Compound & Symmetry & Case & Method & Result \\
\hline
Li$_{3}$PS$_{4}$ & I$\bar{4}$2m, no. 121 & +2% uniaxial strain parallel to [110] & HSE06@PBE & theoretical minimum direct band gap 4.030 eV \\
ordered W$_{0.5}$Mo$_{0.5}$S$_{3}$ & P4mm, no. 99 & - & GGA-PBE & ρ 2.975 g cm⁻³; average nearest-neighbor distance 2.222 Å; cell length a 6.355 Å; lattice parameter c 6.525 Å; S-site bond distance averaged over the first neighbor shell 2.286 Å \\
LiBiHf$_{2}$O$_{6}$ (lithium bismuth hafnium oxide) & C2/m, no. 12 & -0.8% (001) biaxial strain & GGA-PBE & hole conductivity effective mass (directional harmonic mean) 2.117 m_0; E$_{strained}$ − E$_{unstrained}$ 1.029 meV atom⁻¹; average of the two in-plane principal stresses (tension taken as positive) -1.114 GPa \\
Zr$_{3}$SiGe$_{2}$O$_{12}$ & P2, no. 3 & - & GGA-PBE & V/N 20.0 Å^3/atom \\